Relaxed structures from a DFT study of Zn on Ge's site at the perfect screw dislocation in Ge (Fd-3m)

They can include metastable forms and reference structures, such as a clean host or a free molecule. Learned potentials proposed many of the starting structures, and made any amorphous part.

The defect in the dipole's cell (Ge575Zn, charge -2), relaxed in r2SCAN:
576
Lattice="21.2816 -19.7002 2.0054 20.7081 19.7002 -2.014 0 0 16.0607" pbc="T T T"
Ge 30.173 10.249 -1.008
Ge 27.838 9.476 -0.782
Ge 13.868 6.905 -0.655
Ge 13.871 9.364 -0.719
Ge 25.515 6.205 -0.579
Ge 16.188 10.208 -0.581
Ge 23.175 10.288 -0.573
Ge 25.487 13.589 -0.61
Ge 18.555 6.138 -0.488
Ge 20.87 6.982 -0.48
Ge 20.857 9.442 -0.525
Ge 16.184 12.669 -0.547
Ge 23.165 12.748 -0.519
Ge 18.5 13.509 -0.472
Ge 18.589 3.68 -0.34
Ge 18.474 15.969 -0.336
Ge 20.78 16.824 -0.314
Ge 20.716 19.28 -0.057
Ge 27.846 -0.335 0.035
Ge 16.45 0.379 -0.029
Ge 40.812 0.405 0
Ge 14.192 -0.475 0.053
Ge 5.837 0.473 0.086
Ge 30.097 0.564 0.271
Ge 25.767 -3.641 0.436
Ge 14.118 -2.939 0.377
Ge 5.714 2.922 0.376
Ge 36.066 3.623 0.391
Ge 33.752 2.757 0.513
Ge 28.08 -2.774 0.607
Ge 8.048 3.672 0.631
Ge 11.827 -6.296 0.746
Ge 11.838 -3.876 0.668
Ge 8.046 6.152 0.738
Ge 30.457 -6.967 0.89
Ge 31.352 6.967 0.875
Ge 31.36 9.428 0.946
Ge 30.465 -9.435 0.96
Ge 10.359 9.421 1.019
Ge 9.473 -6.99 1.081
Ge 10.362 6.953 1.096
Ge 32.772 -6.161 1.234
Ge 28.999 6.268 1.202
Ge 12.695 10.198 1.241
Ge 32.76 -3.681 1.344
Ge 28.981 3.85 1.275
Ge 26.678 10.286 1.28
Ge 26.674 12.754 1.343
Ge 7.065 -2.776 1.437
Ge 12.755 2.797 1.408
Ge 15.052 6.107 1.401
Ge 24.359 7.014 1.449
Ge 17.362 9.402 1.443
Ge 24.348 9.472 1.417
Ge 15.008 13.487 1.449
Ge 22.044 6.165 1.534
Ge 17.373 6.942 1.493
Ge 19.68 10.243 1.483
Ge 19.667 12.702 1.528
Ge 21.982 13.547 1.516
Ge 4.75 -3.643 1.56
Ge 35.098 -2.937 1.589
Ge 26.692 2.921 1.553
Ge 15.073 3.644 1.553
Ge 10.755 -0.569 1.676
Ge 19.766 2.857 1.702
Ge 22.073 3.705 1.678
Ge 21.949 16.004 1.661
Ge 34.982 -0.487 1.872
Ge 17.546 -0.451 2.04
Ge 24.428 -0.366 1.986
Ge 2.29 0.439 1.987
Ge 12.973 0.369 1.968
Ge 19.848 0.402 1.988
Ge 37.299 0.374 1.98
Ge 26.688 0.501 1.992
Ge 6.974 -0.341 2.115
Ge 20.038 -16.839 2.271
Ge 22.344 -15.983 2.296
Ge 22.27 -3.682 2.32
Ge 17.601 -2.909 2.284
Ge 37.25 2.824 2.349
Ge 22.321 -13.524 2.435
Ge 19.964 -6.994 2.444
Ge 15.293 -3.754 2.386
Ge 24.58 -2.818 2.386
Ge 4.542 3.742 2.389
Ge 17.655 -12.764 2.474
Ge 24.635 -12.681 2.513
Ge 17.651 -10.302 2.528
Ge 19.968 -9.456 2.487
Ge 15.304 -6.211 2.525
Ge 22.278 -6.144 2.46
Ge 15.335 -13.607 2.563
Ge 24.636 -10.22 2.551
Ge 26.96 -6.913 2.64
Ge 10.626 -2.894 2.615
Ge 32.533 3.64 2.642
Ge 12.986 -9.497 2.733
Ge 26.952 -9.371 2.694
Ge 12.991 -7.046 2.74
Ge 29.295 -6.104 2.829
Ge 29.273 -3.629 2.776
Ge 9.201 3.007 2.766
Ge 32.55 6.106 2.801
Ge 30.047 0.543 2.858
Ge 9.104 0.596 3.049
Ge 30.175 10.261 3.013
Ge 33.975 -7.048 3.241
Ge 8.299 -6.132 3.161
Ge 30.199 2.943 3.168
Ge 11.55 6.113 3.175
Ge 8.316 -3.657 3.282
Ge 11.554 3.642 3.318
Ge 27.843 7.011 3.275
Ge 13.862 9.4 3.302
Ge 27.844 9.471 3.266
Ge 31.608 -2.878 3.37
Ge 13.873 6.933 3.367
Ge 16.189 10.216 3.434
Ge 23.173 10.277 3.442
Ge 25.484 13.575 3.392
Ge 18.548 6.129 3.525
Ge 25.519 6.196 3.453
Ge 20.866 6.974 3.531
Ge 20.854 9.433 3.488
Ge 16.178 12.675 3.467
Ge 23.164 12.737 3.494
Ge 18.494 13.517 3.544
Ge 36.276 -3.754 3.592
Ge 3.545 -2.838 3.63
Ge 16.266 2.818 3.621
Ge 25.552 3.742 3.578
Ge 38.585 -2.911 3.694
Ge 23.248 2.887 3.705
Ge 18.58 3.668 3.67
Ge 18.468 15.977 3.683
Ge 20.775 16.827 3.706
Ge 38.53 -0.452 3.934
Zn 28.009 -0.36 3.86
Ge 3.38 -0.393 3.984
Ge 21.024 -0.414 4.024
Ge 16.312 0.371 3.992
Ge 23.314 0.43 3.991
Ge 33.981 0.362 4.014
Ge 40.832 0.402 3.988
Ge 20.694 19.281 3.985
Ge 13.992 -0.49 4.103
Ge 5.638 0.459 4.067
Ge 23.52 -16.807 4.276
Ge 18.856 -16.03 4.315
Ge 18.776 -3.726 4.308
Ge 21.082 -2.871 4.287
Ge 31.75 -0.533 4.26
Ge 18.795 -6.185 4.444
Ge 14.116 -2.939 4.391
Ge 5.712 2.923 4.391
Ge 36.058 3.643 4.422
Ge 18.83 -13.57 4.46
Ge 25.807 -13.5 4.524
Ge 21.145 -12.723 4.453
Ge 21.139 -10.263 4.497
Ge 23.456 -9.42 4.543
Ge 16.481 -7.026 4.52
Ge 23.457 -6.96 4.491
Ge 25.812 -3.642 4.455
Ge 14.166 -12.784 4.62
Ge 16.482 -9.485 4.552
Ge 25.768 -6.104 4.599
Ge 11.782 -3.69 4.644
Ge 33.741 2.794 4.552
Ge 28.129 -12.684 4.7
Ge 14.168 -10.33 4.689
Ge 28.129 -10.226 4.718
Ge 11.782 -6.169 4.748
Ge 28.1 -2.709 4.67
Ge 7.991 3.86 4.687
Ge 8.001 6.28 4.769
Ge 30.459 -6.981 4.906
Ge 31.347 6.94 4.872
Ge 30.459 -9.441 4.973
Ge 10.363 9.43 5.035
Ge 31.354 9.408 4.957
Ge 9.467 -6.973 5.107
Ge 10.357 6.97 5.104
Ge 32.816 -6.29 5.235
Ge 29.036 6.115 5.224
Ge 32.825 -3.868 5.305
Ge 29.021 3.629 5.297
Ge 12.693 10.213 5.287
Ge 26.659 10.309 5.293
Ge 7.074 -2.818 5.42
Ge 15.05 6.091 5.414
Ge 24.342 9.468 5.436
Ge 26.658 12.765 5.363
Ge 12.764 2.759 5.456
Ge 22.036 6.166 5.549
Ge 17.371 6.936 5.509
Ge 24.35 7.01 5.467
Ge 17.362 9.399 5.456
Ge 19.682 10.241 5.496
Ge 19.672 12.703 5.539
Ge 15.013 13.486 5.473
Ge 21.989 13.55 5.528
Ge 4.756 -3.664 5.562
Ge 35.105 -2.939 5.603
Ge 26.688 2.86 5.588
Ge 15.081 3.623 5.573
Ge 9.072 0.55 5.69
Ge 19.759 2.857 5.714
Ge 22.067 3.707 5.684
Ge 21.959 16.011 5.672
Ge 26.863 0.39 5.827
Ge 35.19 -0.476 5.93
Ge 17.541 -0.456 6.004
Ge 6.856 -0.389 5.981
Ge 24.534 -0.376 6.027
Ge 19.826 0.401 5.972
Ge 37.446 0.375 6.011
Ge 12.854 0.324 6.132
Ge 2.287 0.436 6.055
Ge 20.043 -16.844 6.282
Ge 22.349 -15.995 6.307
Ge 22.261 -3.686 6.331
Ge 17.592 -2.911 6.287
Ge 22.325 -13.535 6.448
Ge 15.287 -3.761 6.404
Ge 24.57 -2.833 6.374
Ge 37.273 2.82 6.354
Ge 4.539 3.739 6.402
Ge 17.655 -12.756 6.494
Ge 24.639 -12.692 6.53
Ge 17.651 -10.295 6.546
Ge 19.968 -9.453 6.505
Ge 19.963 -6.993 6.463
Ge 15.301 -6.219 6.531
Ge 22.278 -6.147 6.472
Ge 15.338 -13.596 6.591
Ge 24.632 -10.235 6.565
Ge 26.952 -6.956 6.641
Ge 9.201 2.874 6.632
Ge 12.976 -9.501 6.716
Ge 26.957 -9.419 6.704
Ge 12.979 -7.04 6.704
Ge 29.268 -3.712 6.703
Ge 32.492 3.624 6.691
Ge 10.628 -3.022 6.777
Ge 32.517 6.1 6.818
Ge 29.283 -6.162 6.864
Ge 31.698 -0.616 6.909
Ge 30.17 10.246 7.021
Ge 10.725 -0.613 7.063
Ge 8.278 -6.13 7.185
Ge 31.61 -3.029 7.228
Ge 11.528 6.109 7.183
Ge 27.834 7.013 7.232
Ge 27.837 9.466 7.247
Ge 33.973 -7.03 7.304
Ge 8.277 -3.66 7.33
Ge 30.174 2.854 7.342
Ge 11.511 3.636 7.302
Ge 13.871 9.363 7.31
Ge 13.867 6.904 7.375
Ge 16.188 10.207 7.449
Ge 25.486 13.588 7.42
Ge 18.555 6.137 7.543
Ge 25.518 6.188 7.466
Ge 20.87 6.981 7.549
Ge 20.857 9.441 7.506
Ge 23.174 10.287 7.459
Ge 16.186 12.668 7.482
Ge 23.164 12.747 7.513
Ge 36.277 -3.756 7.604
Ge 3.566 -2.842 7.636
Ge 16.283 2.825 7.648
Ge 25.541 3.732 7.584
Ge 18.501 13.509 7.558
Ge 38.582 -2.91 7.72
Ge 23.233 2.887 7.713
Ge 18.589 3.679 7.689
Ge 18.476 15.968 7.694
Ge 20.782 16.824 7.716
Ge 33.828 0.312 7.868
Ge 38.538 -0.456 8.004
Ge 3.519 -0.393 8.006
Ge 20.977 -0.42 8.021
Ge 27.808 -0.407 8.02
Ge 16.45 0.378 8
Ge 23.276 0.426 7.96
Ge 40.817 0.405 8.033
Ge 20.721 19.279 7.974
Ge 14.192 -0.475 8.083
Ge 5.837 0.471 8.116
Ge 23.514 -16.806 8.302
Ge 18.868 -16.021 8.326
Ge 18.76 -3.725 8.32
Ge 21.067 -2.876 8.296
Ge 30.035 0.53 8.294
Ge 25.757 -3.659 8.448
Ge 14.117 -2.939 8.406
Ge 5.714 2.92 8.406
Ge 36.063 3.619 8.422
Ge 18.84 -13.563 8.472
Ge 25.809 -13.503 8.549
Ge 21.153 -12.719 8.464
Ge 21.145 -10.261 8.51
Ge 16.466 -7.031 8.537
Ge 23.455 -6.958 8.505
Ge 18.781 -6.186 8.458
Ge 33.747 2.751 8.538
Ge 14.141 -12.781 8.639
Ge 16.47 -9.492 8.569
Ge 23.461 -9.417 8.556
Ge 25.775 -6.121 8.605
Ge 28.081 -2.82 8.606
Ge 14.143 -10.312 8.703
Ge 11.838 -3.878 8.698
Ge 8.047 3.67 8.662
Ge 28.122 -12.666 8.769
Ge 28.127 -10.214 8.766
Ge 11.826 -6.298 8.776
Ge 8.047 6.149 8.769
Ge 30.467 -6.992 8.928
Ge 31.345 6.961 8.898
Ge 30.467 -9.452 9.002
Ge 31.356 9.424 8.976
Ge 9.472 -6.992 9.112
Ge 10.363 6.947 9.132
Ge 10.362 9.412 9.057
Ge 28.992 6.264 9.23
Ge 32.778 -6.17 9.265
Ge 28.982 3.841 9.299
Ge 12.697 10.193 9.273
Ge 26.676 10.284 9.306
Ge 32.771 -3.689 9.355
Ge 12.752 2.797 9.438
Ge 15.051 6.107 9.432
Ge 26.674 12.753 9.372
Ge 7.065 -2.777 9.468
Ge 17.371 6.943 9.523
Ge 24.356 7.015 9.48
Ge 17.361 9.402 9.473
Ge 24.346 9.473 9.451
Ge 19.679 10.244 9.513
Ge 15.012 13.484 9.479
Ge 21.981 13.549 9.546
Ge 4.75 -3.644 9.591
Ge 35.104 -2.939 9.617
Ge 26.7 2.906 9.601
Ge 15.071 3.644 9.583
Ge 22.041 6.166 9.566
Ge 19.668 12.703 9.559
Ge 10.754 -0.569 9.704
Ge 19.762 2.856 9.734
Ge 22.069 3.705 9.704
Ge 21.949 16.006 9.691
Ge 34.981 -0.487 9.896
Ge 24.376 -0.396 10.032
Ge 2.294 0.439 10.018
Ge 12.97 0.369 9.997
Ge 19.838 0.401 10.021
Ge 26.642 0.439 9.955
Ge 37.301 0.373 10.009
Ge 17.538 -0.453 10.074
Ge 6.975 -0.342 10.145
Ge 20.039 -16.839 10.301
Ge 22.344 -15.983 10.327
Ge 22.242 -3.695 10.343
Ge 17.597 -2.911 10.314
Ge 15.289 -3.756 10.417
Ge 24.549 -2.843 10.388
Ge 37.253 2.823 10.377
Ge 4.544 3.742 10.42
Ge 22.321 -13.525 10.465
Ge 17.652 -12.767 10.505
Ge 24.636 -12.683 10.545
Ge 19.965 -9.46 10.517
Ge 19.957 -6.999 10.474
Ge 22.272 -6.154 10.487
Ge 15.331 -13.611 10.593
Ge 17.647 -10.305 10.559
Ge 24.635 -10.222 10.581
Ge 15.3 -6.214 10.555
Ge 10.626 -2.895 10.644
Ge 26.952 -9.377 10.725
Ge 26.958 -6.918 10.663
Ge 29.306 -3.654 10.743
Ge 32.541 3.633 10.677
Ge 12.982 -9.501 10.763
Ge 12.988 -7.05 10.771
Ge 9.201 3.006 10.796
Ge 32.541 6.103 10.826
Ge 29.298 -6.127 10.864
Ge 30.097 0.582 10.937
Ge 30.173 10.261 11.042
Ge 9.104 0.595 11.079
Ge 8.298 -6.132 11.19
Ge 30.19 2.993 11.223
Ge 11.552 6.108 11.208
Ge 33.98 -7.053 11.271
Ge 8.316 -3.658 11.313
Ge 27.842 7.015 11.302
Ge 13.864 9.399 11.334
Ge 27.842 9.475 11.293
Ge 31.623 -2.899 11.389
Ge 11.554 3.639 11.351
Ge 13.874 6.932 11.398
Ge 25.483 13.576 11.422
Ge 25.519 6.196 11.482
Ge 20.853 9.436 11.518
Ge 16.19 10.215 11.465
Ge 23.169 10.285 11.47
Ge 16.18 12.674 11.499
Ge 23.162 12.743 11.525
Ge 36.278 -3.757 11.621
Ge 25.544 3.736 11.607
Ge 18.545 6.131 11.555
Ge 20.862 6.976 11.561
Ge 18.495 13.517 11.575
Ge 38.586 -2.912 11.724
Ge 3.545 -2.838 11.66
Ge 16.262 2.817 11.651
Ge 23.237 2.89 11.736
Ge 18.574 3.67 11.7
Ge 18.468 15.978 11.714
Ge 20.774 16.828 11.736
Ge 27.972 -0.332 11.909
Ge 38.534 -0.452 11.962
Ge 3.382 -0.393 12.015
Ge 16.302 0.371 12.023
Ge 23.292 0.435 12.03
Ge 33.967 0.368 12.032
Ge 40.835 0.403 12.017
Ge 20.694 19.282 12.016
Ge 13.986 -0.491 12.133
Ge 21.007 -0.418 12.06
Ge 5.639 0.459 12.098
Ge 23.522 -16.807 12.306
Ge 18.859 -16.028 12.345
Ge 18.769 -3.729 12.339
Ge 21.075 -2.874 12.319
Ge 31.752 -0.573 12.317
Ge 14.114 -2.939 12.422
Ge 5.713 2.922 12.422
Ge 18.832 -13.567 12.49
Ge 21.149 -12.719 12.483
Ge 21.143 -10.257 12.528
Ge 23.458 -6.948 12.522
Ge 18.792 -6.188 12.475
Ge 25.749 -3.631 12.468
Ge 36.064 3.642 12.451
Ge 25.808 -13.5 12.555
Ge 16.478 -9.49 12.583
Ge 23.462 -9.412 12.573
Ge 16.477 -7.029 12.551
Ge 25.778 -6.101 12.625
Ge 28.068 -2.769 12.595
Ge 33.745 2.798 12.591
Ge 14.161 -12.791 12.65
Ge 28.13 -12.684 12.732
Ge 14.163 -10.335 12.72
Ge 28.131 -10.226 12.75
Ge 11.782 -3.69 12.674
Ge 7.992 3.86 12.718
Ge 11.78 -6.17 12.778
Ge 8.002 6.28 12.799
Ge 30.463 -6.981 12.942
Ge 31.354 6.947 12.906
Ge 30.46 -9.443 13.008
Ge 31.355 9.413 12.985
Ge 9.466 -6.972 13.137
Ge 10.358 6.967 13.135
Ge 10.364 9.428 13.067
Ge 32.821 -6.295 13.265
Ge 32.826 -3.875 13.342
Ge 29.036 6.147 13.259
Ge 12.693 10.214 13.317
Ge 26.659 10.312 13.322
Ge 7.074 -2.817 13.45
Ge 29.041 3.67 13.355
Ge 15.05 6.091 13.445
Ge 26.658 12.768 13.393
Ge 12.765 2.757 13.486
Ge 17.37 6.937 13.54
Ge 24.345 7.019 13.49
Ge 17.362 9.4 13.487
Ge 24.34 9.476 13.46
Ge 19.682 10.243 13.527
Ge 15.012 13.487 13.503
Ge 4.756 -3.663 13.592
Ge 35.107 -2.94 13.632
Ge 26.707 2.918 13.624
Ge 15.08 3.623 13.604
Ge 22.033 6.17 13.578
Ge 19.672 12.704 13.57
Ge 21.988 13.554 13.559
Ge 9.073 0.55 13.722
Ge 19.753 2.859 13.742
Ge 22.06 3.711 13.718
Ge 21.959 16.013 13.703
Ge 26.854 0.472 13.944
Ge 17.532 -0.457 14.032
Ge 35.183 -0.476 13.951
Ge 6.857 -0.388 14.012
Ge 24.525 -0.376 14.045
Ge 19.813 0.403 14.004
Ge 37.441 0.375 14.033
Ge 2.287 0.437 14.085
Ge 12.854 0.323 14.164
Ge 20.045 -16.843 14.311
Ge 22.351 -15.992 14.337
Ge 17.592 -2.911 14.322
Ge 15.287 -3.761 14.436
Ge 22.258 -3.679 14.365
Ge 24.571 -2.825 14.424
Ge 37.275 2.821 14.385
Ge 4.54 3.742 14.432
Ge 22.328 -13.532 14.478
Ge 17.657 -12.754 14.523
Ge 19.97 -9.449 14.536
Ge 19.966 -6.989 14.494
Ge 22.282 -6.14 14.507
Ge 15.338 -13.596 14.622
Ge 24.642 -12.687 14.56
Ge 17.652 -10.294 14.576
Ge 24.635 -10.227 14.597
Ge 15.301 -6.219 14.563
Ge 12.977 -9.498 14.747
Ge 26.961 -9.409 14.734
Ge 12.979 -7.038 14.734
Ge 26.952 -6.941 14.675
Ge 29.258 -3.642 14.749
Ge 9.202 2.874 14.663
Ge 32.504 3.638 14.725
Ge 10.629 -3.021 14.808
Ge 29.275 -6.118 14.873
Ge 31.715 -0.609 14.944
Ge 32.525 6.111 14.853
Ge 10.725 -0.612 15.096
Ge 8.279 -6.128 15.216
Ge 11.529 6.108 15.213
Ge 33.972 -7.029 15.339
Ge 31.62 -3.017 15.263
Ge 11.513 3.634 15.332
Ge 27.835 7.026 15.272
Ge 8.277 -3.659 15.36
Ge 30.194 2.877 15.38
Ge 36.273 -3.756 15.637
Ge 25.532 3.757 15.621
Ge 3.566 -2.841 15.666
Ge 16.283 2.825 15.677
Ge 23.23 2.89 15.74
Ge 38.579 -2.909 15.75
Ge 33.843 0.32 15.899
Ge 38.53 -0.455 16.031
Ge 3.519 -0.392 16.036
Ge 20.981 -0.415 16.04
Ge 23.283 0.433 15.999
Ge 23.515 -16.805 16.332
Ge 21.077 -2.869 16.336
Ge 18.87 -16.02 16.355
Ge 18.769 -3.722 16.352
Ge 18.841 -13.562 16.502
Ge 21.154 -12.716 16.494
Ge 21.147 -10.257 16.541
Ge 23.46 -6.949 16.54
Ge 18.785 -6.182 16.49
Ge 25.81 -13.5 16.579
Ge 16.474 -9.487 16.6
Ge 23.463 -9.41 16.587
Ge 16.47 -7.028 16.567
Ge 25.78 -6.107 16.642
Ge 14.147 -12.774 16.67
Ge 14.148 -10.306 16.734
Ge 28.123 -12.662 16.798
Ge 28.127 -10.208 16.796
